crystal  case  method  remark  result
amorphous phase of In-Ga-Zn-O with 1:3:2 cation stoichiometry  O atom (neighbours Zn at 1.93 Å (which has 4 O), In at 2.10 Å (5 O), In at 2.20 Å (6 O); 2.71 Å from the defect) at an O vacancy (charge +1; the missing O was bonded to 1 In, 1 Ga and 1 Zn; nearest metals In at 2.3 Å, Zn at 2.3 Å, Ga at 2.6 Å, Zn at 3.2 Å and Ga at 3.6 Å)  r2SCAN  a learned potential made the glass; it may ionize in a larger cell; this form is never the stable one in HSE06  s-orbital spin population in the atom's PAW sphere 0.007 electrons; p spin population ρp inside the atom's PAW sphere 0.054 electrons
Ru(EtCp)2 adsorbed on Si0.5Ge0.5(100)-(2×1), with one Cl on each dimer atom  coverage 0.82 per nm², intact  rev-vdW-DF2//r2SCAN+rVV10  not checked against measurements; the gap nearly closes, so it's sensitive to the cell and method; one random arrangement of the alloy  E_slab+ads − E_slab − E_ads,free -0.64 eV
O vacancy near the amorphous-Al2O3/bixbyite-In2O3(001) interface  4.7 Å into the bixbyite In2O3 from interface 1, total charge 0, reaction: the O vacancy + H2 → 2 H on its cations  RPBE + transition-state theory with a kT/h prefactor  one path at one site in one model; an end point may not be fully relaxed; not checked against measurements  log10(k_rev/s⁻¹) with zero-point energy correction at 125 °C -0.7; log10(k_rev/s⁻¹) with zero-point energy correction at 400 °C 5.1
the gas-phase reaction [SbF3]2 → 2 SbF3  -  ωB97M-V//PBE0-D3(BJ)  not checked against measurements; the dimer is a loose pair  dissociation enthalpy (T = 298 K) 46.3 kJ/mol; Gibbs free energy of reaction at 298 K and 1 bar 3 kJ/mol; Gibbs free energy of reaction at 500 K and 1 bar -30 kJ/mol; Gibbs free energy of reaction at 700 K and 1 bar -63 kJ/mol
Sn-substituted Hf0.5Zr0.5O2 with the tetragonal P42/nmc structure and an Sn cation fraction of 6.25%  clamped to the polar phase's (001) plane at -2% biaxial strain, in its own lowest orientation, one quasi-random Hf15Zr15Sn2O64 cell  r2SCAN+rVV10  the tetragonal cell is distorted, and is tetragonal only on average  crystallographic density 8.263 g/cm^3; ω_eff of the polar phonons 193 cm^-1
MeOH adsorbed on bare cubic TaN(100), distorted  coverage 0.65 per nm², intact  RPBE  the thin slab distorts; the surface is metastable, as it has a lower form  shortest O_ads–Ta_surf bond distance 2.34 Å
electron-impact ion-pair formation from gas-phase CoCl2(PH3) producing CoCl2⁻ and PH3⁺  -  B2GP-PLYP-D3(BJ)//ωB97X-D3(BJ)  not checked against measurements; spin-contaminated  thermochemical reaction threshold ΔE(0 K) 7.69 eV
gas-phase reaction TiCl(OMe)3 → Ti(OMe)3 + Cl  -  r2SCAN-D4//PBE0-D3(BJ)  -  bond-breaking enthalpy at 298 K 444.8 kJ/mol
surface-bound CH3CH2CH2C on (210)-oriented HfSi (silicon termination, axial lengths b < c < a)  -  optB88-vdW//rev-vdW-DF2  the same calculation in rev-vdW-DF2 missed its lab check  formation energy w.r.t. CH4(g) + H2(g) 2.67 eV
bare Ru(0001)  ordered monolayer of the sulfonic acid C12H26O3S (R-SO3H → RSO3* + ½ H2, R = dodecyl), 3.97 molecules per nm², 1 per cell  optB88-vdW on rev-vdW-DF2 geometries  this kind of calculation missed its lab check; such changes were mostly too negative; noisy by about 0.05 eV  work-function modification Δϕ due to the coating -2.83 eV
dissociation of star-shaped C4* into CCC* and C* on Rh(211)  star-C4: three bare carbon atoms around a fourth  harmonic transition-state theory on optB88-vdW//rev-vdW-DF2  the same calculation in rev-vdW-DF2 missed its lab check on barriers  log10 kf(200 °C) in s⁻¹ 8.4; log10 kf(300 °C) in s⁻¹ 9.2; log10 kf(400 °C) in s⁻¹ 9.9; 300 °C reverse rate constant per site at unit coverages, log10(k/s⁻¹) -1.5
adsorbate-free W (110) facet  C atom (in C2H6N; bonded to 3 H and N; one of 2 alike) of reacted Ta(NMe2)5 (split into C8H24N4Ta (on W) and C2H6N (on W)), coverage 0.88 per nm²  PBEsol ΔSCF on r2SCAN+rVV10 geometries  its lab check passed, but had no case like this; other products may be lower  C 1s core-electron binding energy (CEBE) from EF on a scale anchored to one measured line 285.59 eV